Simulation summary

- V2CP MAX phase in P63/mmc: r2SCAN meta-GGA formation energy -0.81 eV per atom
- La₂Fe₂O₃S₂ in No. 139: r2SCAN meta-GGA formation energy -2.34 eV per atom
- BeCu2SiTe4 in I-42m: HSE06 hybrid DFT formation energy -0.26 eV per atom
- ordered ZrNb₀.₅Ta₀.₅N₂ in No. 25: r2SCAN meta-GGA formation energy -1.54 eV per atom